First-principles data

the aqueous oxidation of the Ge-H bond of Ge(GeH3)2(OH)-H (a cluster model of germanium) by HO2⁻ (3 further explicit waters, etchant at 1 mol/L, one-step oxidation) was studied in ωB97M-V/SMD//B3LYP-D4 (remark: this method missed its lab check; probably too high, as this functional overestimates saddles with a long O-O bond), where its electronic energy of the transition state relative to the separated reactants (Ge-O forms, H-O forms, Ge-H breaks, O-O breaks and H transfer) equals 63.5 kJ/mol.

Within ωB97M-V/SMD//B3LYP-D4, the aqueous cleavage of the Al-O bond of Al(OH)2(H2O)-OSi(OH)3 (a cluster model of a silicate of Al) by water (helped by NH3) (extra explicit H2O: 3, etchant: 1 mol/L, reaction type: hydrolysis) (remark: this method missed its lab check; includes the metal's uptake of water; the metal may hold too few waters; forms with a further bridge, which can be much lower, were left out) is found to have an electronic energy of the transition state relative to the separated reactants (Al-O breaks and H transfer) of -41.9 kJ/mol.